Calculated properties

acetylacetone (enol) adsorbed on amorphous HfO2 with 6.7 OH per nm², coverage 0.84 per nm², intact; r2SCAN+rVV10 (remark: one small patch, and a learned potential made the glass); shortest O(adsorbate)-Hf(surface) bond length: 2.37 angstrom; largest Δr(O–H) upon adsorption: -0.042 angstrom; largest Δr(C–O) upon adsorption: 0.011 angstrom
W vacancy in a stack of monoclinic HfO2(010) between W(110) electrodes with 5.6 more O per nm², outermost electrode layer at interface 1, site coordinated by 1 O + 10 W, 9.4×10¹³ cm⁻²; r²SCAN (remark: one site in one model; not checked against measurements); formation energy at the electrode's Fermi level (against bcc W): 1.46 eV